DFT results

DFT (r2SCAN) gives Pb2Sc14N10S3 (P-6m2) a particle flatness (Wulff model) of 4.42, an area fraction of the dominant facet family in the Wulff shape of 71 %, an average surface energy of the equilibrium crystal shape of 0.61 J/m^2, a formation energy of a 5-nanometer particle of -1.839 eV/atom and a Wulff shape sphericity Ψ of 0.63. r²SCAN+rVV10 gives Au (P4_132) a particle flatness (Wulff model) of 1, an equilibrium crystal shape (ECS) elongation of 1 and a formation energy of a 5-nanometer particle of 0.231 eV/atom. DFT (r2SCAN) predicts that ScAlW3O12 (P2_13) has a particle flatness (Wulff model) of 1 and an equilibrium crystal shape (ECS) elongation of 1. DFT (r2SCAN) gives B3AsO6 (P2_12_12_1) (face: (0 1 3)) (remark: with most of the surface rearranged) a particle flatness (Wulff model) of 1.28. r²SCAN+U predicts that CrGeSbO6 (P4_2nm) has a particle flatness (Wulff model) of 1 and an average surface energy of the equilibrium crystal shape of 1.59 J/m^2. r²SCAN+rVV10 predicts that La5Cu3GaSi4BrF (R3m) has a particle flatness (Wulff model) of 3.21, an area fraction of the dominant facet family in the Wulff shape of 64 %, an average surface energy of the equilibrium crystal shape of 0.68 J/m^2 and a formation energy of a 5-nanometer particle of -1.027 eV/atom. DFT (r2SCAN) predicts that SiO2 (I-42d) (remark: with most of the surface rearranged) has a particle flatness (Wulff model) of 1, an area fraction of the dominant facet family in the Wulff shape of 59 % and a Wulff shape sphericity Ψ of 0.88. DFT (r2SCAN) gives KNiCu5AlAs2 (R3m) a particle flatness (Wulff model) of 1.64, an area fraction of the dominant facet family in the Wulff shape of 40 %, an average surface energy of the equilibrium crystal shape of 0.77 J/m^2, a formation energy of a 5-nanometer particle of -0.153 eV/atom and a Wulff shape sphericity Ψ of 0.88.